Computed values

HSE06 predicts that substitutional Bi on the Se site (site 4 of 4) in orthorhombic Mn1 Se6 Zn5 (#25) (1 in every 12 substituted) has a net magnetic moment of the simulation cell (spin only) of 9 μ_B and a largest local magnetic moment (spin contribution) of 4.348 μ_B. AM05 predicts that a neutral As-site vacancy (site 1 of 3) in tetragonal As2 Mg3 (#137) (40-atom supercell) (remark: doubtful) has a net magnetic moment of the simulation cell (spin only) of 0.000 μ_B and a largest local magnetic moment (spin contribution) of 0.000 μ_B. PBEsol predicts that substitutional As on the S site in monoclinic Ba1 S1 Se1 (#9) (1 in every 8 substituted) has a net magnetic moment of the simulation cell (spin only) of 1 μ_B and a largest local magnetic moment (spin contribution) of 0.196 μ_B. PBEsol predicts that a neutral P vacancy in Al2AsP (P3m1) (36-atom cell) (remark: doubtful) has a net magnetic moment of the simulation cell (spin only) of 0.248 μ_B and a largest local magnetic moment (spin contribution) of 0.014 μ_B. PBE gives a neutral Cl-site vacancy (site 1 of 2) in a sheet of Br1 Cl3 N4 Zr4 (36-atom supercell) (remark: doubtful: the moment doesn't fit the electron count, so bands are partly filled on this k-mesh) a net magnetic moment of the simulation cell (spin only) of 0.778 μ_B and a largest local magnetic moment (spin contribution) of 0.255 μ_B. rev-vdW-DF2+U predicts that P substituting for O (next to 1 Cd, 2 Mg and 1 Zn) in MgCdZn2O4 (Pm) (1 in 16) has a net magnetic moment of the simulation cell (spin only) of 1 μ_B and a largest local magnetic moment (spin contribution) of 0.231 μ_B. LDA predicts that substitutional P on the Se site (next to 1 Cd and 3 Mg) in trigonal Cd1 Mg1 Se2 (#156) (25% P substitution) (remark: doubtful) has a net magnetic moment of the simulation cell (spin only) of 0.001 μ_B and a largest local magnetic moment (spin contribution) of 0.000 μ_B. PBE predicts that a neutral B vacancy (3-fold site) in BaB2S4 (Cc) (28-atom cell) has a net magnetic moment of the simulation cell (spin only) of 1 μ_B and a largest local magnetic moment (spin contribution) of 0.274 μ_B. PBEsol+D3(BJ) predicts that substitutional S on the N site (site 1 of 8) in monoclinic Ge1 N8 Si5 (#6) (1 in every 16 substituted) has a net magnetic moment of the simulation cell (spin only) of 1 μ_B and a largest local magnetic moment (spin contribution) of 0.467 μ_B. r²SCAN+D3(BJ)-ATM predicts that Bi substituting for Te (site 2 of 2) in Mg4S3Te (Pm) (1 in 4) (remark: doubtful) has a net magnetic moment of the simulation cell (spin only) of 0.333 μ_B and a largest local magnetic moment (spin contribution) of 0.087 μ_B. r²SCAN+rVV10 gives substitutional Fe on the Ge site in monoclinic Ge1 O8 Si2 Sn1 (#5) (1 in every 4 substituted) a net magnetic moment of the simulation cell (spin only) of 4 μ_B and a largest local magnetic moment (spin contribution) of 2.951 μ_B. r²SCAN+D3(BJ)-ATM gives substitutional Cd on the Y site (site 3 of 4) in orthorhombic In1 N2 Y1 (#44) (1 in every 8 substituted) (remark: doubtful) a net magnetic moment of the simulation cell (spin only) of 1 μ_B.